According to r2SCAN+U, the (10-12) surface of trigonal MgNi2F6 (P-31m) has a specific surface energy of 0.86 J/m².
At the r2SCAN level, the (10-10) surface of SrRh6Si4 (P-6m2) shows a specific surface energy of 1.90 J/m².
At the r2SCAN level, the (05-54) surface of K4MnBr6 (R-3c) shows a specific surface energy of 0.21 J/m².
According to r2SCAN+rVV10, the (22-1) surface of ZnBe2Te3 (Cc) has a specific surface energy of 0.68 J/m².
At the r2SCAN+U level, the (02-21) surface of rhombohedral La2MgNiO6 (R-3) (treated as non-magnetic) (remark: may be polar) shows a specific surface energy of 1.81 J/m².
According to r2SCAN, the (101) surface of orthorhombic Ti2P (Pnma) has a specific surface energy of 2.02 J/m².
At the r2SCAN level, the (112) surface of tetragonal CaZnAl3 (I4mm) shows a specific surface energy of 1.00 J/m².
At the r2SCAN level, the (331) surface of C15 CaPd2 (Fd-3m) shows a specific surface energy of 1.24 J/m².